Computed values

compound, case, theory, remark, isotropic hyperfine interaction constant of the ¹⁷O nucleus [MHz], smallest-magnitude principal value of the ¹⁷O hyperfine tensor [MHz], intermediate-magnitude principal value of the ¹⁷O hyperfine tensor [MHz], principal value of A(¹⁷O) with the largest magnitude [MHz]
"InGaZnO4 (amorphous, low density, 4.75 g/cm³)", "O atom (neighbours Ga at 1.83 Å (which has 4 O), Zn at 1.94 Å (4 O), In at 2.06 Å (4 O); 2.85 Å from the defect) at an O vacancy (charge +1; the missing O was bonded to 1 In, 1 Ga and 1 Zn; nearest metals In at 1.7 Å, Zn at 1.9 Å, Ga at 2.7 Å, Zn at 2.9 Å and Zn at 3.6 Å)", HSE06 on r2SCAN geometries, not checked against measurements; a learned potential made the glass; this form is never the stable one in HSE06, -46.7, -38.8, -38.9, -62.5